Computed values

We ran PBEsol (partly with r2SCAN force constants) + T-matrix and Boltzmann transport on interstitial Fe in wurtzite AlN (P63mc) (charge +2, no free-carrier scattering, 1e20 defects/cm³, averaged over directions) (remark: the same calculation in r2SCAN missed its lab check on dopants that give free carriers; the defect's scattering is probably a little low) and found that its lattice thermal conductivity at 300 K with defect scattering from force-constant changes only (defect mass neglected) is 200 W m⁻¹ K⁻¹.
When Ni at an interstitial site (Ni_i) in zincblende GeSi (ordered model, neutral, 1e20 defects/cm³) is calculated with r2SCAN + T-matrix and Boltzmann transport (remark: this method missed its lab check; the real, disordered material conducts heat much less well; rough, as an atom is too loosely held to be harmonic), the lattice thermal conductivity at 300 K with defect scattering from force-constant changes only (defect mass neglected) is 85.1 W m⁻¹ K⁻¹.
When Ag replacing Si (Ag_Si) in beta-CSi (neutral, 3 unpaired electrons) is calculated with PBEsol (partly with r2SCAN force constants) + T-matrix and Boltzmann transport (remark: the same calculation in r2SCAN missed its lab check; leaves out scattering by the defect's spin or reorientation; may not be converged in the phonon mesh; rough, as it's largely extrapolated to long waves; from a small supercell, whose images affect the defect strongly), the 300 K lattice thermal conductivity at a defect density of 1E21 cm-3 is 60.9 W m⁻¹ K⁻¹.
We ran PBEsol (partly with r2SCAN force constants) + T-matrix and Boltzmann transport on Al replacing Ga (Al_Ga) in corundum-type Ga2O3 (neutral, 1e20 defects/cm³, averaged over directions) (remark: the same calculation in r2SCAN missed its lab check) and found that its lattice thermal conductivity (T = 300 K, boundary mean free path Λb = 20 nm) is 5.55 W m⁻¹ K⁻¹, its lattice thermal conductivity (T = 300 K, boundary mean free path Λb = 100 nm) is 8.55 W m⁻¹ K⁻¹ and its lattice thermal conductivity (T = 300 K, boundary mean free path Λb = 1000 nm) is 12.5 W m⁻¹ K⁻¹.
When O at an interstitial site (O_i) in zincblende AsGa (neutral) is calculated with r2SCAN + T-matrix and Boltzmann transport (remark: this method missed its lab check; rough, as an atom is too loosely held to be harmonic; its structure depends on the supercell's size), the phononic thermal conductivity at 300 K with 1 × 10¹⁷ defects per cubic centimeter is 42.5 W m⁻¹ K⁻¹, the lattice component of the thermal conductivity at 300 K with 1 × 10¹⁸ defects per cm³ is 42.3 W m⁻¹ K⁻¹, the phononic thermal conductivity at 300 K with 1 × 10¹⁹ defects per cubic centimetre is 40.3 W m⁻¹ K⁻¹, the lattice contribution to the thermal conductivity at 300 K with 1 × 10²⁰ defects per cm³ is 29.9 W m⁻¹ K⁻¹ and the 300 K lattice thermal conductivity at a defect density of 1E21 cm-3 is 12.9 W m⁻¹ K⁻¹.
We ran HSE06 (partly with r2SCAN force constants) + T-matrix and Boltzmann transport on H replacing As (H_As) in zincblende AsB (neutral, H relaxed off the site) (remark: the same calculation in r2SCAN missed its lab check; from a small supercell, whose images affect the defect strongly) and found that its phononic thermal conductivity at 300 K with 1 × 10¹⁷ defects per cubic centimeter is 1560 W m⁻¹ K⁻¹, its lattice component of the thermal conductivity at 300 K with 1 × 10¹⁸ defects per cm³ is 1170 W m⁻¹ K⁻¹, its phononic thermal conductivity at 300 K with 1 × 10¹⁹ defects per cubic centimetre is 399 W m⁻¹ K⁻¹ and its lattice contribution to the thermal conductivity at 300 K with 1 × 10²⁰ defects per cm³ is 104 W m⁻¹ K⁻¹.
We ran r2SCAN + T-matrix and Boltzmann transport on Ge replacing Al (Ge_Al) in zincblende AlP (charge +1, no free-carrier scattering) (remark: this method missed its lab check on dopants that give free carriers; the defect's scattering is probably a little low) and found that its phononic thermal conductivity at 300 K with 1 × 10¹⁷ defects per cubic centimeter is 106 W m⁻¹ K⁻¹, its lattice component of the thermal conductivity at 300 K with 1 × 10¹⁸ defects per cm³ is 105 W m⁻¹ K⁻¹, its phononic thermal conductivity at 300 K with 1 × 10¹⁹ defects per cubic centimetre is 97.5 W m⁻¹ K⁻¹, its lattice contribution to the thermal conductivity at 300 K with 1 × 10²⁰ defects per cm³ is 64.3 W m⁻¹ K⁻¹ and its 300 K lattice thermal conductivity at a defect density of 1E21 cm-3 is 25.1 W m⁻¹ K⁻¹.
When Li on In's site in ZnInGaO4 (R3m) (ordered model, charge -2, no free-carrier scattering, 1e20 defects/cm³, averaged over directions) is calculated with r2SCAN + T-matrix and Boltzmann transport (remark: this method missed its lab check on dopants that give free carriers; the real, disordered material conducts heat much less well; rough, as an atom is too loosely held to be harmonic), the lattice thermal conductivity κL at 300 K in the mass-only approximation for defect scattering is 22.9 W m⁻¹ K⁻¹.
We ran PBEsol (partly with r2SCAN force constants) + T-matrix and Boltzmann transport on Pb on In's site in zinc-blende InP (F-43m) (charge +1, no free-carrier scattering, 1e20 defects/cm³) (remark: the same calculation in r2SCAN missed its lab check on dopants that give free carriers) and found that its lattice thermal conductivity κL at 300 K in the mass-only approximation for defect scattering is 24.8 W m⁻¹ K⁻¹.
We ran r2SCAN + T-matrix and Boltzmann transport on B on O's site in MgO (Fm-3m) (charge +3, B relaxed off the site, like an interstitial beside a vacancy, no free-carrier scattering) (remark: this method missed its lab check on dopants that give free carriers; the defect's scattering is probably a little low) and found that its phononic thermal conductivity at 300 K with 1 × 10¹⁷ defects per cubic centimeter is 53.7 W m⁻¹ K⁻¹, its lattice component of the thermal conductivity at 300 K with 1 × 10¹⁸ defects per cm³ is 53.4 W m⁻¹ K⁻¹, its phononic thermal conductivity at 300 K with 1 × 10¹⁹ defects per cubic centimetre is 50.3 W m⁻¹ K⁻¹, its lattice contribution to the thermal conductivity at 300 K with 1 × 10²⁰ defects per cm³ is 34.7 W m⁻¹ K⁻¹ and its 300 K lattice thermal conductivity at a defect density of 1E21 cm-3 is 14.5 W m⁻¹ K⁻¹.
When a vacancy on N's site in BN (F-43m) (charge +1, no free-carrier scattering) is calculated with PBEsol (partly with r2SCAN force constants) + T-matrix and Boltzmann transport (remark: the same calculation in r2SCAN missed its lab check on dopants that give free carriers; the defect's scattering is probably a little low; from a small supercell, whose images affect the defect strongly; a lower structure may have been missed; this charge state may not be the stable one), the phononic thermal conductivity at 300 K with 1 × 10¹⁷ defects per cubic centimeter is 867 W m⁻¹ K⁻¹, the lattice component of the thermal conductivity at 300 K with 1 × 10¹⁸ defects per cm³ is 852 W m⁻¹ K⁻¹, the phononic thermal conductivity at 300 K with 1 × 10¹⁹ defects per cubic centimetre is 738 W m⁻¹ K⁻¹, the lattice contribution to the thermal conductivity at 300 K with 1 × 10²⁰ defects per cm³ is 419 W m⁻¹ K⁻¹ and the 300 K lattice thermal conductivity at a defect density of 1E21 cm-3 is 166 W m⁻¹ K⁻¹.
When F on N's site in wurtzite InN (P63mc) (charge +2, no free-carrier scattering, 1e20 defects/cm³, averaged over directions) is calculated with HSE06 (partly with r2SCAN force constants) + T-matrix and Boltzmann transport (remark: the same calculation in r2SCAN missed its lab check on dopants that give free carriers; the defect's scattering is probably a little low), the lattice thermal conductivity (T = 300 K, boundary mean free path Λb = 20 nm) is 9.35 W m⁻¹ K⁻¹, the lattice thermal conductivity (T = 300 K, boundary mean free path Λb = 100 nm) is 18.6 W m⁻¹ K⁻¹ and the lattice thermal conductivity (T = 300 K, boundary mean free path Λb = 1000 nm) is 33.3 W m⁻¹ K⁻¹.
We ran r2SCAN + T-matrix and Boltzmann transport on H at an interstitial site (H_i) in monoclinic HfO2 (P2_1/c) (charge -1, no free-carrier scattering, 1e20 defects/cm³, averaged over directions) (remark: this method missed its lab check on dopants that give free carriers; the defect's scattering is probably a little low; the host's anharmonic force constants fit less well than usual) and found that its lattice thermal conductivity (T = 300 K, boundary mean free path Λb = 20 nm) is 4.92 W m⁻¹ K⁻¹, its lattice thermal conductivity (T = 300 K, boundary mean free path Λb = 100 nm) is 7.44 W m⁻¹ K⁻¹ and its lattice thermal conductivity (T = 300 K, boundary mean free path Λb = 1000 nm) is 10.2 W m⁻¹ K⁻¹.
We ran r2SCAN + T-matrix and Boltzmann transport on Ru on C's site in C (Fd-3m) (neutral, 1e20 defects/cm³) (remark: this method missed its lab check) and found that its lattice thermal conductivity κL at 300 K in the mass-only approximation for defect scattering is 546 W m⁻¹ K⁻¹ and its phonon thermal conductivity at 300 K with defect-induced force-constant changes but no mass difference is 1010 W m⁻¹ K⁻¹.
When Fe on In's site in zinc-blende InAs (F-43m) (neutral, 5 unpaired electrons) is calculated with PBEsol (partly with r2SCAN force constants) + T-matrix and Boltzmann transport (remark: the same calculation in r2SCAN missed its lab check; leaves out scattering by the defect's spin or reorientation; the host's gap nearly or wholly closes in this functional), the phononic thermal conductivity at 300 K with 1 × 10¹⁷ defects per cubic centimeter is 20.8 W m⁻¹ K⁻¹, the lattice component of the thermal conductivity at 300 K with 1 × 10¹⁸ defects per cm³ is 20.7 W m⁻¹ K⁻¹, the phononic thermal conductivity at 300 K with 1 × 10¹⁹ defects per cubic centimetre is 19.9 W m⁻¹ K⁻¹, the lattice contribution to the thermal conductivity at 300 K with 1 × 10²⁰ defects per cm³ is 15.4 W m⁻¹ K⁻¹ and the 300 K lattice thermal conductivity at a defect density of 1E21 cm-3 is 7.76 W m⁻¹ K⁻¹.
We ran PBEsol (partly with r2SCAN force constants) + T-matrix and Boltzmann transport on Si replacing B (Si_B) in zincblende BP (F-43m) (charge +1, no free-carrier scattering, 1e20 defects/cm³) (remark: the same calculation in r2SCAN missed its lab check on dopants that give free carriers) and found that its lattice thermal conductivity κL at 300 K in the mass-only approximation for defect scattering is 364 W m⁻¹ K⁻¹ and its phonon thermal conductivity at 300 K with defect-induced force-constant changes but no mass difference is 356 W m⁻¹ K⁻¹.